First-principles data

* bare Al(111), ordered monolayer of the carboxylic acid C12H24O2 (R-COOH → RCOO* + ½ H2, R = undecyl), 4.15 molecules per nm², 2 per cell: optB88-vdW on rev-vdW-DF2 geometries (remark: not checked against measurements; noisy by about 0.05 eV) work function Φ of the uncoated substrate 4.21 eV